Simulation summary

HSE06 gives LiCu2TaSeS3 (space group Imm2) a formation energy of -0.91 eV per atom.
vdW-DF3-opt1 predicts that TaRh (space group P4/nmm) has a formation energy of -0.41 eV per atom.
r2SCAN gives Ca3Ag4In2 (space group C2/m) a formation energy of -0.36 eV per atom.
r2SCAN+SOC predicts that Cd3Zn2S2Te3 (space group Imm2) (remark: doubtful: it includes the strain energy of another functional's geometry) has a formation energy of -0.64 eV per atom.